{"compound": "isolated system of one neutral niobium atom and one neutral lutetium atom", "system": "lowest state found, referenced to the free atoms", "method": "scalar-relativistic MP2", "remark": "not checked against measurements; less sure, as one determinant describes the pair poorly", "pair interaction energy at an interatomic distance of 1.8 Å [eV]": 1.404, "pair interaction energy at an interatomic distance of 2.2 Å [eV]": -1.222}
{"compound": "CH₃C(C)O(ads) on Ni(111)", "method": "RPBE//rev-vdW-DF2", "remark": "the same calculation in rev-vdW-DF2 missed its lab check", "formation energy relative to CH₄(g), H₂O(g) and H₂(g) [eV]": 4.38}
{"compound": "SiHF₂(ads) on Mo(110)", "method": "rev-vdW-DF2", "remark": "this method missed its lab check", "formation energy relative to HF(g), SiH₄(g) and H₂(g) [eV]": -4.09}
{"compound": "reaction NiCl₂(g) + Si₂H₆(g) → Ni(SiH₃)Cl(g) + SiH₃Cl(g)", "method": "PBE0-D3(BJ)//ωB97X-D3(BJ)", "remark": "not checked against measurements", "H(products) − H(reactants) at 298 K [kJ mol⁻¹]": 36.6}
{"compound": "intermediate of the gas-phase reaction Hf(CH3O)(MeCp)2(CH3) + cyclo[OSiH2OSiH2] → Hf(OSiH2OSiH2OCH3)(MeCp)2(CH3)", "system": "singlet, with both the old and the new bonds; second reactant: a molecular model of a siloxane ring of two Si; surface modeled: silica", "method": "ωB97X-D3(BJ)", "Si-O bond distance (bond that forms during the reaction) [angstrom]": 1.82, "Mayer bond index of the Si-O bond that the reaction creates": 0.66}
{"compound": "Mn_5 on clean monoclinic HfO₂(1̄11)", "system": "lowest-energy structure found, unreacted with the surface", "method": "GGA-PBEsol", "remark": "the same calculation in r2SCAN+rVV10 missed its lab check; rests on an intact structure that is metastable against reacting with the surface; the program warned about an electronic state", "detachment energy of one atom to an isolated adatom [eV]": 2.03}
{"compound": "Cl-substituted a-InGaZnO₄ (initially bare, 7.7 O nm⁻² replaced, 2 Cl for each)", "system": "1.16 nm² slab cell", "method": "r2SCAN+rVV10", "remark": "a rebuilt layer, which a real surface needn't reach; from a provisional projection; one patch of a glass that a learned potential made", "back-bond strength as mean ICOHP before modification, Zn–O bonds that stay intact at surface Zn bonding to 2 added Cl [eV]": -1.78, "mean ICOHP of remaining zinc–oxygen back bonds after the modification at surface Zn attached to 2 added Cl [eV]": -1.73}
{"compound": "OH-terminated SiO₂(101) (α-cristobalite, single silanols, 4.9 OH nm⁻²)", "system": "etch step (*O)2(*S)SiF + HCl(g) → (*O)2SiClF + *SH (HCl breaking the Si-S back bond; S in place of one of the site's O neighbours), A_cell = 1.63 nm²", "method": "HSE06-D3(BJ)//r2SCAN+rVV10 with a ωB97M-V cluster correction", "remark": "not checked against measurements", "pre-reaction adsorption energy (negative = favorable) [eV]": -0.30, "product energy minus the sum of the isolated reactant energies [eV]": 0.61}
{"compound": "HfCoP", "space_group": "Pnma", "system": "r²SCAN geometry, b < a < c setting", "method": "r2SCAN+SOC", "remark": "its Fermi surface is small, so slight doping could change this greatly", "ballistic-limit conductance per cross-sectional area, current crossing the (111) plane [×10¹⁵ S/m²]": 0.0518}
{"compound": "interstitial Mo in amorphous GeSe₂", "system": "mean of per-cell minimum-energy sites", "method": "DD-PBE0 on r2SCAN geometries", "remark": "not checked against measurements; a learned potential made the glass; the guest binds to a flaw of the glass in some cells", "double donor level (+2/+1) above Ev [eV]": 0.22, "donor level (+1/0) above Ev [eV]": 0.76}
{"compound": "zinc-blende InAs", "space_group": "F-43m", "system": "interstitial Zn", "method": "HSE", "remark": "a lower state may be missing; this method missed its lab check", "highest stable defect charge state [e]": 2, "lowest charge state that is stable [e]": 0.00}
{"compound": "bare Cu(111)", "system": "reaction [C2F3O2]* + HfCl4 → Cl* + [C2F3O2]HfCl3* at a full inhibitor layer of CF3COOH (bound by CF3COOH → C2O2F3* + ½ H2; 6.1 per nm²), 1.48 nm² cell", "method": "rev-vdW-DF2//r2SCAN+rVV10", "remark": "not checked against measurements; a chelated product may be lower", "ΔE_rxn (separated reactants → adsorbed products) [eV]": -0.04}
{"compound": "CH₂-bridged OSG (SiCOH) with CH₂ at 25% of the bridging sites (modeled as Si₃₂C₁₆O₄₈H₃₂)", "system": "reaction Si-O + H2O → Si-OH + H-O of one molecule with one Si-O bond, site-averaged over 3 representative bonds", "method": "r2SCAN+rVV10", "remark": "barely checked against measurements; the glass is a bond-switching model; probably about 0.2 eV too low, to judge by coupled cluster on molecules", "TS energy (relative to the isolated molecule and bare glass) [eV]": 1.41, "ΔE‡ relative to the molecule's lowest minimum beside the bond [eV]": 1.93}
{"compound": "metal-insulator-metal structure with W(110) electrodes and an amorphous HfO₂ dielectric", "system": "O atom (bonded to 2 Hf at 2.15 to 2.26 Å and 3 W at 2.20 to 2.58 Å; 1.6 Å into the amorphous HfO2 from the electrode's outer plane) in a stack", "method": "PBEsol ΔSCF on r2SCAN geometries", "remark": "atoms' shifts narrowly missed their lab check; one small model of the interface; the stack has a lower, rebuilt form; the shift's zero is unsure by a few tenths of an eV", "O 1s peak shift toward higher binding energy from the average position in a-HfO₂ at 3 to 5.5 Å from the metal surface [eV]": 0.62, "initial-state O 1s binding-energy shift, referenced to the average in the a-HfO₂ at 3–5.5 Å from the metal [eV]": 1.33, "screening contribution to the O 1s binding energy shift relative to the average at 3–5.5 Å from the metal in amorphous HfO₂ [eV]": -0.71}
{"compound": "TaCl5 adsorbed on a free monolayer of MoS2", "system": "coverage 0.72 per nm², intact", "method": "RPBE-D3//r2SCAN+rVV10", "remark": "not checked against measurements", "Ead (negative values indicate attraction to the surface) [eV]": -0.51}
{"compound": "TiSi₂", "space_group": "Fddd", "system": "tungsten at the titanium position (W_Ti)", "method": "r²SCAN", "partial charge on tungsten from Bader analysis [e]": 0.14, "atomic magnetic moment of tungsten [Bohr magnetons]": 0.0, "trace of the relaxation volume tensor [Å³]": -3.0, "minimum W-Si distance [angstrom]": 2.56, "minimum W-Ti distance [angstrom]": 3.19}
{"compound": "amorphous ZrO2", "system": "reaction Zr-O + H2 → Zr-H + H-O of one molecule with one Zr-O bond, at one 2.07 Å bond picked for a low transition state, with the attacked Zr bonded to 6 O, and the leaving O to 3 Zr at angles of 126° and 129° to the bond", "method": "PBE0-D3(BJ) on r2SCAN+rVV10 geometries", "remark": "barely checked against measurements; a learned potential made the glass; other bonds change too; probably about 0.2 eV too low, to judge by coupled cluster on molecules; the search is unsure in glasses with a metal; the attacked bond doesn't fully break; a higher saddle may lie on the way", "TS energy (relative to the isolated molecule and bare glass) [eV]": 0.85, "ΔE‡ relative to the molecule's lowest minimum beside the bond [eV]": 0.41}
{"compound": "diamond cubic Si", "space_group": "Fd-3m", "system": "C on Si's site next to Zn on Si's site, charge -1, spin 1/2, about Cs symmetry, nucleus: Si with 3 Si at 2.33 to 2.37 Å and 1 Zn at 2.51 Å, with the most spin, mean of 2 alike", "method": "DD-PBE0 on HSE06 geometries", "Voronoi spin population of the atom [electrons]": 0.180}
{"compound": "HF-aided reaction of Si(NH₂)₃-N(SiH₃)₂ (SiN cluster model) with liquid water to break the Si-N bond", "system": "with 3 extra explicit water molecules and 1 M etchant, via an associative route", "method": "LC-ωPBE-D3(BJ)/SMD//B3LYP-D4", "remark": "this method missed its lab check", "G(INT3, adduct) − G(separated reactants) at 25 °C [kJ mol⁻¹]": -70.1, "Gibbs energy of the Si–O bond-forming transition state TS4 referenced to infinitely separated reactants at 25 °C [kJ mol⁻¹]": 7.3, "free energy of the adduct INT4 relative to the isolated reactants at 25 °C [kJ mol⁻¹]": -13.8, "free energy at 25 °C of the 5th transition state, with 2 H transfers, taking the separated reactants as zero [kJ mol⁻¹]": -10.0, "free energy of intermediate 5 (adduct) at 25 °C with respect to the separated reactants [kJ mol⁻¹]": -81.8, "Gibbs energy of the sixth transition state relative to the separated reactants (2 H transfers, 25 °C) [kJ/mol]": 4.6}
{"compound": "amorphous InGaZnO_x (In/Ga/Zn molar ratio 2/1/3)", "system": "Zn atom (neighbours O at 1.86, 1.86 and 1.98 Å; nearest metal Zn at 3.01 Å; 2.18 Å from the defect) at an O vacancy (charge +1; the missing O was bonded to 2 In, 1 Ga and 1 Zn; nearest metals In at 1.9 Å, Zn at 2.2 Å, Ga at 2.3 Å, In at 2.8 Å and Zn at 3.7 Å)", "method": "HSE06 on r2SCAN geometries", "remark": "a learned potential made the glass; this form is never the stable one in HSE06", "spin-up minus spin-down s-electron count in the atomic PAW sphere [electrons]": 0.002, "l = 1 projected spin population in the atom's PAW augmentation sphere [electrons]": 0.012, "spin-up minus spin-down d occupation in the atom's PAW sphere [electrons]": 0.012}
{"compound": "α-quartz GeO₂", "system": "iron at the germanium position (Fe_Ge)", "method": "DD-RSH-CAM", "remark": "this method missed its lab check", "lowest charge state that is stable [e]": -1}
{"compound": "bare Ru(0001)", "system": "C atom (bonded to H and C, and to 3 Ru of the surface; one of 2 alike) of intact adsorbed C2H2, coverage 0.99 per nm²", "method": "r2SCAN+rVV10", "length of the C–H bond [angstrom]": 1.09, "C–C bond length [angstrom]": 1.42, "shortest C–Ru bond length to the surface [angstrom]": 2.17, "C-Ru bond length to surface (max) [angstrom]": 2.18, "Δz above the uppermost heavy atom of the adsorbate-free surface [angstrom]": 1.6}
{"compound": "an isolated pair of neutral C and S atoms", "system": "lowest electronic state found, relative to the separate atoms", "method": "scalar-relativistic MP2", "remark": "not checked against measurements; the basis may hold a barely bound electron too tightly", "pair interaction energy at an interatomic distance of 0.15 Å [eV]": 3814.8}
{"compound": "RuCl₄ + H₂ → RuH₂Cl₄ (gas phase, oxidative addition)", "method": "r2SCAN-D4//ωB97X-D3(BJ)", "remark": "the same calculation in ωB97M-V missed its lab check on transition metals' reaction enthalpies; a ground state's spin is unsure; a structure keeps a stray imaginary mode; spin-contaminated; a species has a lower, rearranged form; the bond is only partly broken in the product", "H(products) − H(reactants) at 298 K [kJ mol⁻¹]": 61.3}